{"formula": "C3H6N8", "sg": "P-1", "case": "at p = 2 GPa", "xc": "DFT (LDA)", "remark": "doubtful", "direction-averaged hole mass m_h (harmonic mean) [m_0]": 3.046}
{"formula": "CdMg", "sg": "R-3m", "xc": "MACE-MPA-0 (machine-learned potential)", "formation energy from the elements [eV/atom]": -0.1, "measured": "CdMg (Pmma): formation enthalpy -16.7 kJ/mol (298 K)"}